We ran HSE06-D3(BJ)//r2SCAN+rVV10 on the reaction O-SiH(NMe2)2* + H → O-SiH(NMe2)(NMeCH2)* + H2 (hydrogen abstraction by a radical; following O-H* + SiH(NMe2)3 → O-SiH(NMe2)2* + HNMe2; the grafted Si is bonded to one O of the surface) on α-cristobalite SiO2(101) with 4.9 single silanols per nm² (1.63 nm² cell) (remark: not checked against measurements) and found that its adsorption energy before reaction (negative if bound) is 0.04 eV, its reaction energy (from the separated reactants to the separated products) is -0.29 eV, its reaction energy (from the separated reactants to the separated products, at the best site found) is -0.48 eV, its reaction energy (from the separated reactants to the adsorbed products, before desorption) is -0.34 eV and its desorption energy of the gaseous product is 0.05 eV.
When the reaction Si2H6(g) + H* → Si2H5* + H2(g) (exchange with a surface group; the molecule's Si atom gives one of its own H atoms to the leaving group, and takes the surface's) at a surface Si atom that is rebonded to a step on H-covered Si(001)-2×1 with rebonded SB steps (4.73 nm² cell) is calculated with HSE06-D3(BJ)//r2SCAN+rVV10 (remark: not checked against measurements), the adsorption energy before reaction (negative if bound) is -0.56 eV, the reaction energy (from the separated reactants to the separated products) is -0.49 eV, the reaction energy (from the separated reactants to the adsorbed products, before desorption) is -0.56 eV and the desorption energy of the gaseous product is 0.08 eV.